Q: What does DFT-r2SCAN give for Mg2Cd2HgSeTe4 (C2)?
A: The mean distance from Cd to its 4 nearest neighbours is 2.799 Å and the mean distance from Mg to its 4 nearest neighbours is 2.741 Å.

Q: What does DFT-PBEsol give for ZnCdHg4S2Se4 (Cm)?
A: The mean distance from Cd to its 4 nearest neighbours is 2.577 Å and the mean distance from Zn to its 4 nearest neighbours is 2.399 Å.